{"formula": "La4Sb2Te", "sg": "I-42d", "xc": "r2SCAN+rVV10", "modulus of rigidity [GPa]": 31, "modulus of elasticity [GPa]": 79}
{"formula": "orthorhombic Tm4Pd3Ge", "sg": "Pmm2, orthorhombic", "xc": "r²SCAN", "modulus of rigidity [GPa]": 28, "modulus of elasticity [GPa]": 77}